According to DFT-PBEsol, randomly placed Ga atoms on Al sites in Al2 Cu1 (I4/mcm) (37% of Al sites, equivalent to 24.8 per 100 total lattice sites) has an electronic density of states at the Fermi energy, N(E<sub>F</sub>) of 0.31 states/(eV atom). According to r²SCAN+rVV10, the reaction Si-C + CH3OH → Si-OCH3 + H-C of one molecule with one Si-C bond in Si<sub>32</sub>C<sub>16</sub>O<sub>48</sub>H<sub>32</sub> model of organosilicate glass (SiCOH) in which one bridge in four is CH<sub>2</sub> (single site chosen for a low-energy product: bond length 1.84 Å, Si under attack with 3 O and 1 C neighbors, departing C with 2 H and 2 Si neighbors and angles to the bond of 106°, 111° and 117°) (remark: not checked against measurements; the glass is a bond-switching model) has an encounter complex energy relative to the infinitely separated molecule and glass of -0.69 eV. At the rev-vdW-DF2 level, atomic fluorine adsorbed on the Al–Co-terminated (110) surface of CoAl (most favorable site of the most weakly adsorbed atom at a surface coverage of 10.3 F atoms per nm² (7 per supercell), the rest left on the surface) (remark: magnetic, but relaxed without spin; metastable, as a structure with another adatom moved lies lower) shows a vertical position of F above the clean surface's outermost atoms of 1.24 Å, a d<sub>min</sub>(F–Al) of 1.78 Å, a d<sub>min</sub>(F–Co) of 2.21 Å, a distance d_F–F to the nearest neighbouring F of the overlayer of 2.51 Å and a Bader effective charge of F of -0.79 e. At the DFT-r2SCAN level, a free-standing 0.48 nm diameter [110] nanowire of N1 W2 (I4<sub>1</sub>/amd) (9 atoms per unit cell, composition W<sub>6</sub>N<sub>3</sub>, T = 300 K, transport along the wire axis, projected onto atomic spheres) (remark: partly reconstructed from the ideal cut; magnetic here, unlike the bulk, perhaps spuriously; functionals differ widely on its moments; another spin state competes) shows a proportion of the total ballistic conductance G<sub>bal</sub> on atoms with reduced coordination of 83.0 %. At the DFT-HSE06 level, Ba on Hf's site next to Ba on Hf's site in monoclinic HfO2 (P21/c) (in its lowest form at each charge) (remark: not checked against measurements) shows a trace of the relaxation volume tensor for q = -4, E<sub>F</sub> at the VBM of 22.2 Å³, a relaxation volume for q = -4, E<sub>F</sub> at the CBM of 21.9 Å³, a rate of change of the formation energy with equibiaxial tensile strain in (001), charge -4, Fermi level at the top of the valence band of -833 meV/% and a slope of defect formation energy vs. tensile strain, uniaxial stress along [100], charge -4, Fermi level at the valence band edge of -226 meV/%. At the DFT-r2SCAN level, an O atom (bonded to 2 Ga; 2.51 Å from the defect) at interstitial H (charge -1; as H on metal; nearest metals Ga at 1.6 Å, Ga at 2.5 Å, Ga at 2.9 Å, Ga at 3.0 Å and Ga at 3.2 Å) in a-Ga-Zn-O (cation ratio Ga:Zn = 2:1) (remark: such values missed their lab check; a learned potential made the glass; usually not the lowest form at this charge) shows a ¹⁷O QCC (C_Q) of -5.33 MHz and a quadrupole asymmetry parameter η of 0.53. At the PBEsol on r²SCAN geometries level, Rh interstitial in a-Ga<sub>2</sub>O<sub>3</sub> (total charge +1, E<sub>F</sub> halfway between the band edges, sample mean over cells with the metal at each cell's lowest-energy site) (remark: not checked against measurements; a learned potential made the glass) shows an E<sub>sol</sub> (ref. bulk Rh) of 0.84 eV and a solution energy (atomic Rh reference) of -5.83 eV. At the DFT-r2SCAN level, an O atom (bonded to 1 In, 1 Ga and 1 Zn; 3.33 Å from the defect) at an O vacancy holding two H (charge +2; as one H on metal and a hydroxyl; the missing O was bonded to 3 In and 1 Zn; nearest metals In at 2.2 Å, In at 2.4 Å, Zn at 2.5 Å, In at 3.1 Å and In at 3.2 Å) in amorphous In-Ga-Zn-O (In:Ga:Zn = 1:3:6) (remark: not checked against measurements; a learned potential made the glass; without the cell's charged background, about 0.2 eV higher per unit of positive charge; with the core hole its sign may differ) shows a ΔE<sub>B</sub>(O 1s, initial state) with respect to the pristine-film O average of -0.44 eV and an initial-state oxygen 1s core-electron binding energy minus that of the same atom without the defect of 0.06 eV. At the RPBE//r²SCAN+rVV10 level, the reaction Mn* + Cl* + NH3(g) → Mn(NH2)* + HCl(g) at a top Mn atom (originally bonded to 5 Cl) on MnCl<sub>2</sub> (10-14) surface (surface area of 1.58 nm² per cell) (remark: not checked against measurements) shows a ΔE<sub>uptake</sub> of the ligand of 0.89 eV. At the r²SCAN+rVV10 level, wurtzite AlN with Y on 33.3% of the cation sites ((0001) film at 0% biaxial strain, one quasi-random Al32Y16N48 cell, uniform polarization reversal through the layered hexagonal structure) shows an average volume per cation in the transition-state structure of 23.81 Å³, a transition-state c/a ratio of 1.468 and a computed E<sub>gap</sub> (at the transition state) of 2.10 eV. At the DFT-r2SCAN level, an In atom (bonded to 5 O; to 6 O without the defect; 2.39 Å from the defect) at an O vacancy holding one H (charge +1; as H on metal; the missing O was bonded to 1 In, 2 Ga and 1 Zn; nearest metals Ga at 1.8 Å, Zn at 2.1 Å, Ga at 2.3 Å, In at 2.4 Å and Ga at 3.5 Å) in amorphous In-Ga-Zn-O (In:Ga:Zn = 1:4:1) (remark: such values missed their lab check, which had only other elements; a learned potential made the glass) shows a ¹¹⁵In C_Q of 99 MHz and a quadrupole asymmetry parameter η of 0.72. At the DFT-PBEsol level, amorphous-phase Ti<sub>60</sub>Al<sub>15</sub>O<sub>25</sub> (melt-quench model) (remark: a learned potential made the glass) shows a minimum Al–Al nearest-neighbour separation of 2.47 Å, a minimum Al–O nearest-neighbour separation of 1.93 Å, a minimum Al–Ti nearest-neighbour separation of 2.51 Å, a minimum O–O nearest-neighbour separation of 2.41 Å, a minimum O–Ti nearest-neighbour separation of 1.90 Å and a minimum Ti–Ti nearest-neighbour separation of 2.48 Å. At the r²SCAN molecular dynamics level, the recoil ejection of Zn from the surface of hydroxylated wurtzite ZnO(0001), with 5.6 bridging OH per nm² (kick along the outward normal to the Zn atom, which has 4 Zn-O bonds to the surface and lies 2.37 Å below the highest atom, 1.08 nm² cell at 0 K, one trajectory after a recoil of 12.24 eV, the departing fragment being the kicked atoms with any ligands that hung on them, less any that have broken away) shows a peak force opposing the fragment's departure of 5.83 eV/Å and a rise of the departing fragment at the greatest force of 0.94 Å. According to rev-vdW-DF2, the band of the bend of CH bonded to two C and two W (mixed with the bend of CH bonded to two C and W; the highest in wavenumber of 5 such; 2 modes per cell) at the reacting site after the step RuCp2 → Ru(C5H5)* + C5H5* on bare W(110) (1.1 nm² cell) (remark: not checked against measurements; the product may have lower forms) has an IR intensity per cell from the dynamic dipole normal to the surface of 0.1 km/mol. According to LAK on r²SCAN geometries, an O atom (neighbours Zn at 1.93 Å (which has 4 O), Ga at 1.94 Å (4 O), Ga at 1.96 Å (5 O); 3.5 Å from the defect) at interstitial H (charge -1; as H on metal; nearest metals Ga at 1.5 Å, Zn at 2.1 Å, Ga at 2.7 Å, Zn at 2.9 Å and Ga at 3.1 Å) in amorphous Ga-Zn oxide (Ga:Zn = 1:1) (remark: such values missed their lab check; a learned potential made the glass; usually not the lowest form at this charge) has a ¹⁷O QCC (C_Q) of -3.80 MHz and a quadrupole asymmetry parameter η of 0.68. At the DFT-r2SCAN level, cubic (B1) AlN with 2.08% cation-site Ti and 2.08% anion-site C substitution (unstressed, disorder represented by a single Al<sub>47</sub>TiCN<sub>47</sub> quasirandom cell) (remark: the same calculation in r2SCAN+rVV10 missed its lab check) shows a ΔE vs. wurtzite (B4) of 333.4 meV per formula unit. At the ωB97X-D3(BJ) level, gaseous Rh(CH2CHCH2)(SiH2Cl)Cl(CO)2 shows a permanent electric dipole moment (μ) of 3.68 D. According to r²SCAN+rVV10, the band of the Si-O stretch of OH bonded to Hf and Si (2 modes per cell) at the reacting site after the step O-H* + HfCl4 → O-HfCl3* + HCl on α-quartz SiO2(10-10) with 7.6 vicinal silanols per nm² (1.3 nm² cell) (remark: such values missed their lab check in r2SCAN+rVV10; the product may have lower forms) has a ν̃_harm of the band's lowest-wavenumber component of 885 cm-1 and a maximum harmonic wavenumber among the band's modes of 906 cm-1. According to PBEsol ΔSCF on r²SCAN+rVV10 geometries, a C atom (in CH3; bonded to 3 H, and to Al of the surface) of reacted GaMe3 (split into C2H6Ga (on Al and F) and CH3 (on Al)) on AlN(0001), with three F for every four top Al atoms (coverage 1.00 per nm²) (remark: not checked against measurements; the slab has an unscreened polarization field; other products may be lower) has a ΔE<sub>B</sub>(C 1s) relative to gas-phase TMGa (C bound to 3 H and Ga) of -1.05 eV. According to DFT-r2SCAN, nitrogen on the selenium site adjacent to phosphorus on the selenium site in 2H-WSe<sub>2</sub> (P6<sub>3</sub>/mmc) (2H polytype, at the measured lattice, charge 0, C1 symmetry, local vibrational mode: the 2nd highest of 7) has a harmonic vibrational frequency of 598 cm-1 and a harmonic wavenumber after ¹⁴N → ¹⁵N isotopic substitution at the defect N atom of 579 cm-1. At the r²SCAN with half a core hole level, an O atom (neighbours Ga at 1.81 Å (which has 4 O), Ga at 1.89 Å (6 O), In at 2.03 Å (5 O); 2.52 Å from the defect) at an O vacancy (charge 0; the missing O was bonded to 2 In and 2 Ga; nearest metals Ga at 1.8 Å, In at 1.8 Å, Ga at 2.2 Å, In at 2.8 Å and Ga at 3.5 Å) in amorphous In-Ga oxide (In:Ga = 1:2) (1 eV broadening, energy scale calibrated to ZnO's measured peak) (remark: not checked against measurements; a learned potential made the glass; includes a lasting rearrangement of the glass) shows an O K-edge absorption cross section at the 1st of 2 peaks of 0.73 Mb and a σ<sub>peak</sub> (O K-edge, 2nd of 2 peaks) of 1.11 Mb. At the DFT-r2SCAN level, titanium on the aluminum site in MgAl<sub>2</sub>O<sub>4</sub> spinel (Fd-3m) (remark: the spin is unsure) shows a no. of unpaired electrons for defect charge +1 of 0.0, a no. of unpaired electrons for defect charge 0 of 1, a no. of unpaired electrons for defect charge -1 of 2, a Ti local moment for q = 0 (PAW sphere) of 0.89 μ_B and a Ti local moment for q = -1 (PAW sphere) of 1.62 μ_B. According to LAK on r²SCAN geometries, an O atom (bonded to 3 Ga; 3.48 Å from the defect) at an O vacancy holding one H (charge +1; as H on metal; the missing O was bonded to 3 Ga; nearest metals Ga at 1.9 Å, Ga at 2.2 Å, Ga at 2.2 Å, Ga at 3.2 Å and Ga at 3.4 Å) in amorphous Ga2O3 (remark: such values missed their lab check; a learned potential made the glass) has a ¹⁷O QCC (C_Q) of 5.79 MHz. At the detailed balance with unit sticking on r²SCAN+rVV10//rev-vdW-DF2 level, adsorbed RuO<sub>3</sub> on Al/Ru-terminated RuAl(110) (remark: the same calculation in rev-vdW-DF2 missed its lab check on binding energies; some starts fell apart, so it may be short-lived; the slab's lower magnetic state isn't used) shows a log10 of the rate constant for desorption in s⁻¹ at 200 °C of -44.1, a log10 of the rate constant for desorption in s⁻¹ at 300 °C of -33.3 and a log10 of the rate constant for desorption in s⁻¹ at 400 °C of -25.8.